rev-vdW-DF2 predicts that the transition-state structure for P diffusing into the Pt(111) slab (2.1 P atoms/nm², between its most stable site on the surface and that up to 2.15 Å deep) (remark: the highest saddle may be that of a move along the surface) has a height of P above the clean surface's top atoms of 0.68 Å, a distance from P to the nearest Pt of 2.13 Å and a Bader charge of P of 0.65 e.